DFT results

Formula	Space group	System	Theory	Lattice constant a [angstrom]	Length of lattice vector b [angstrom]	Cell parameter along the c axis [angstrom]	Average distance from the dopant site to its 4 nearest neighbors [angstrom]	ΔV_atom/V_atom [%]
ordered GaP₀.₃₇₅As₀.₃₇₅Sb₀.₂₅	Amm2	point defect Ge_{Ga} (next to 4 P), substitution level 1/16	GGA-PBEsol	4.055	8.100	22.52	2.428	0.579